At the PBEsol ΔSCF on r2SCAN+rVV10 geometries level, a surface Ru atom (bonded to 9 Ru, and to C and Hf of the adsorbate; 0.1 Å above the adsorbate-free surface's top heavy atom) beside intact adsorbed HfCp2Cl2 on Ru(0001) (clean surface) (adsorbed at an areal density of 0.99/nm²) (remark: its lab check passed, but had no case like this; partly dissociated, with a bond stretched by over 18%) shows a Ru 3d5/2 core-level binding energy (CLBE, Fermi-level reference, aligned to one measured peak) of 279.69 eV and a binding energy offset of the ruthenium 3d5/2 photoemission peak from the substrate's own peak of -0.30 eV.